ZrHfBr4 (Pm) / r2SCAN+rVV10 / atomic volume 24.5 Å^3/atom
Fe2NaF6 (Pc) / r2SCAN+U / atomic volume 12.8 Å^3/atom
KNiH3 (Pm-3m) / r²SCAN / computed smallest direct gap 1.64 eV
PtMnGe (P6_3/mmc) / r²SCAN / atomic volume 15.6 Å^3/atom
CsScSi2O7H2 (P2_1) / r2SCAN+rVV10 / magnetic moment 0.00 μB per atom
TaHfSi (P-62m) / r²SCAN / E_f -0.65 eV atom⁻¹
Bi2ZnCa2 (Pmma) / r²SCAN / magnetic moment 0.00 μB per atom
Sb2Se2S (Pnma) / HSEsol / magnetic moment 0.00 μB per atom